Calculated properties

compound  space group  method  result
ordered W₀.₅Mo₀.₅S₂  Pm, #6  PBE+D3(BJ)  cell length a 5.466 Å; b lattice parameter 3.155 Å; unit-cell parameter c 6.280 Å; ρ 6.536 g/cc; ⟨dNN⟩ 2.402 Å; conventional-cell β 106.9 degrees
Ti₄VN₅  R-3m, #166  PBEsol  cell length a 2.958 Å; unit-cell parameter c 36.15 Å; ρ 5.684 g/cc; ⟨dNN⟩ 2.084 Å